Mo$_{2}$ScB$_{6}$ (#191) by SevenNet-l3i5 (machine-learned potential) → E$_{f}$ -0.6 eV atom⁻¹
CS2 (R-3c) by rev-vdW-DF2 → directionally averaged hole effective mass (harmonic mean) 1.930 mₑ
Mg2Cd4Se2S3Te (Cm), +1.8% shear strain between [100] and [010] by evGW@r²SCAN → computed direct gap E$_{g}$,dir 2.456 eV
C$_{20}$H$_{10}$N$_{4}$O$_{2}$ (#2) by HSE06+D3(BJ) → computed bandgap energy 1.8 eV
InZnY$_{2}$ (#38) by r2SCAN → mass density 5.785 g/cm^3, mean distance to the closest neighbouring atom 2.983 Å, unit cell dimension a 4.526 Å, length of lattice vector b 3.918 Å, cell parameter along the c axis 11.59 Å, smallest separation between any indium atom and another atom 2.853 Å
MoCr4Mg (F-43m) by HSE06 → electronic DOS in a window of about ±0.2 eV centered on the Fermi energy 0.299 states/eV per atom, modulus of rigidity (Hill average) 93.25 GPa, Young's modulus (Voigt–Reuss–Hill average) 246.2 GPa, stiffness matrix element C11 320.3 GPa, stiffness matrix element C12 181.5 GPa, stiffness matrix element C44 113.7 GPa
ZnNa$_{2}$SiSe$_{4}$ (#82) by HSE06 → E$_{f}$ -0.9 eV atom⁻¹
Al$_{5}$Ga$_{2}$P$_{7}$ (#160) by HSE06 → E$_{f}$ -0.7 eV atom⁻¹
SbSeO (#139) by r2SCAN → average volume per atom 19 A^3/atom
PbMgSSe (#160) by PBEsol (remark: without LO-TO splitting) → highest phonon wavenumber at q = 0 (without LO–TO splitting) 232 1/cm
PbFI, sheet, +2% uniaxial strain in its plane, at right angles to a shortest lattice vector by PBEsol → electron affinity 4.3 eV
SnZrHfSe$_{6}$ (#156) by MACE-MPA-0 (machine-learned potential) (remark: doubtful: it relaxed to a cell whose proportions differ from the given one's by over 8%) → modulus of rigidity (Hill average) 20.40 GPa, Young's modulus (Voigt–Reuss–Hill average) 54.04 GPa, stiffness matrix element C11 112.6 GPa, stiffness matrix element C12 41.65 GPa, stiffness matrix element C13 37.27 GPa, stiffness matrix element C33 48.92 GPa